Calculations on a tetragonal TiNbSb(100) slab (I4mm) (5.3 Å thin film) with vdW-DF3-opt2 yield an average DOS within approximately ±0.2 eV of the Fermi level of 1.340 states/eV per atom.
With DFT-HSE06, we obtain for a tetragonal Zr2N(101) slab (I41/amd) (8.1 Å thin film) an average DOS within approximately ±0.2 eV of the Fermi level of 0.737 states/eV per atom.
With mBEEF, we obtain for a cubic LiNi2Si(110) slab (Fm-3m) (7.7 Å thin film) an average DOS within approximately ±0.2 eV of the Fermi level of 0.426 states/eV per atom.
With r2SCAN+SOC, we obtain for the (100) surface of Ag4Cu3 (C2/m) (9.4 Å film) an average DOS within approximately ±0.2 eV of the Fermi level of 0.294 states/eV per atom.